When the elementary step CHC* → C2* + H* on F-covered Ru(0001) with 11.8 preadsorbed F atoms per nm² (1.02 nm² cell) is calculated with r2SCAN+rVV10//rev-vdW-DF2 (remark: the same calculation in rev-vdW-DF2 missed its lab check on clean surfaces' barriers; the layer rearranges into a higher form than its reference, and a lower one may exist), the Ea from the adsorbed reactant is 1.85 eV, the ETS − E(separately adsorbed products) is 0.41 eV and the ΔETS relative to the clean surface (gas-phase reference for both) is 2.62 eV.

When the reaction CCO* → C2* + O* on Mo(321) is calculated with rev-vdW-DF2 (remark: this method missed its lab check), the Ea from the adsorbed reactant is 0.27 eV.